La4SbTe7 (P-4m2); r²SCAN+rVV10; wavelength at the reflectance minimum 650 nm; reflectivity at the dip 25 %
ordered Cs0.5Na0.5N2 (No. 141); DFT-r2SCAN; wavelength at the reflectance minimum 460 nm; reflectivity at the dip 1 %
BaPtAuSb2 (No. 11); r²SCAN+rVV10; wavelength at the reflectance minimum 580 nm; reflectivity at the dip 41 %
TiPdAgIn (No. 216); DFT-r2SCAN; wavelength at the reflectance minimum 580 nm; reflectivity at the dip 40 %
Sr3TcN3 (No. 148); DFT-r2SCAN; wavelength at the reflectance minimum 570 nm; reflectivity at the dip 19 %
Ti3AuC (No. 63); DFT-r2SCAN; wavelength at the reflectance minimum 400 nm; reflectivity at the dip 41 %
Ra2EuTeO6 (Fm-3m); DFT-r2SCAN; wavelength at the reflectance minimum 400 nm; reflectivity at the dip 10 %
Ta4Mo3Cr (No. 123); DFT-r2SCAN; wavelength at the reflectance minimum 530 nm; reflectivity at the dip 50 %
InCrSe2 (No. 160); DFT-r2SCAN; wavelength at the reflectance minimum 670 nm; reflectivity at the dip 39 %
Mg2RhZn3 (No. 166); DFT-r2SCAN; wavelength at the reflectance minimum 450 nm; reflectivity at the dip 51 %
SrCu2P4 (No. 139); DFT-r2SCAN; wavelength at the reflectance minimum 550 nm; reflectivity at the dip 28 %
La2Ag2In (No. 65); DFT-r2SCAN; wavelength at the reflectance minimum 740 nm; reflectivity at the dip 54 %
YAg8Al4 (No. 139); DFT-r2SCAN; wavelength at the reflectance minimum 470 nm; reflectivity at the dip 53 %
CaNi2As2 (No. 139); DFT-r2SCAN; wavelength at the reflectance minimum 420 nm; reflectivity at the dip 29 %
SrMgAuSn2 (No. 119); DFT-r2SCAN; wavelength at the reflectance minimum 610 nm; reflectivity at the dip 45 %
BaSr3Cu (Pm-3m); DFT-r2SCAN; wavelength at the reflectance minimum 470 nm; reflectivity at the dip 42 %
Ca3Ag3AsP2 (No. 189); DFT-r2SCAN; wavelength at the reflectance minimum 630 nm; reflectivity at the dip 35 %
Sr3Bi4 (Cmcm); r²SCAN+rVV10; wavelength at the reflectance minimum 480 nm; reflectivity at the dip 45 %
YRhAg2 (No. 139); DFT-r2SCAN; wavelength at the reflectance minimum 520 nm; reflectivity at the dip 44 %
Ti3Rh4Ga (No. 51); DFT-r2SCAN; wavelength at the reflectance minimum 630 nm; reflectivity at the dip 46 %
HfTaCo4 (No. 216); DFT-r2SCAN; wavelength at the reflectance minimum 520 nm; reflectivity at the dip 57 %
LaRh2In (No. 194); DFT-r2SCAN; wavelength at the reflectance minimum 690 nm; reflectivity at the dip 55 %
TaV5 (No. 194); DFT-r2SCAN; wavelength at the reflectance minimum 400 nm; reflectivity at the dip 54 %
CaNbIr (No. 129); DFT-r2SCAN; wavelength at the reflectance minimum 450 nm; reflectivity at the dip 33 %
Sc2TaIr9 (No. 123); DFT-r2SCAN; wavelength at the reflectance minimum 520 nm; reflectivity at the dip 51 %
Ti5CuSb3 (No. 193); DFT-r2SCAN; wavelength at the reflectance minimum 410 nm; reflectivity at the dip 38 %
Zr2InBi2 (No. 127); r²SCAN+rVV10; wavelength at the reflectance minimum 550 nm; reflectivity at the dip 48 %
Ti2IrPdCu2Al2 (No. 115); DFT-r2SCAN; wavelength at the reflectance minimum 480 nm; reflectivity at the dip 39 %
Sr2TlSi2 (No. 65); DFT-r2SCAN; wavelength at the reflectance minimum 570 nm; reflectivity at the dip 33 %
MnPt5Ga (No. 123); DFT-r2SCAN; wavelength at the reflectance minimum 520 nm; reflectivity at the dip 59 %
YScAuZn (No. 216); DFT-r2SCAN; wavelength at the reflectance minimum 440 nm; reflectivity at the dip 33 %
Y3IrPt2Zn3 (No. 189); DFT-r2SCAN; wavelength at the reflectance minimum 490 nm; reflectivity at the dip 41 %